DFT results

| Crystal | Symmetry | Method | Elastic-constant Debye temperature T_D [K] |
|---|---|---|---|
| Ni2LaGeN | Cmcm | PBEsol | 415.5 |